Computed values

Formula & Space group & Method & Average interband ε₂ between 800 and 2500 nm \\
\hline
tetragonal VGe$_2$ (vanadium digermanide) & I4/mcm, tetragonal & r²SCAN & 41 \\
monoclinic Zr$_2$ZnSi$_2$ & C2/m, monoclinic & r²SCAN & 38 \\
trigonal ZrTiInN & P$\bar{3}$m1, trigonal & r²SCAN & 32 \\
orthorhombic Rh$_2$SiSb & Pmn2$_1$, orthorhombic & r²SCAN & 11 \\